Calculated properties

When triclinic nickel niobate (NiNb2O6) (P-1) is calculated with r²SCAN+U, the nearest neighbours (Nb–O) is 1.75 Å and the nearest neighbours (Ni–O) is 1.96 Å.
When triclinic C17H12ClNO2 (P-1) is calculated with r²SCAN+rVV10, the nearest neighbours (C–Cl) is 1.74 Å.